Computed values

With DFT-PBEsol, we obtain for Fe5Ga (C2/m) a net magnetic moment μ of 1.8 μB/atom.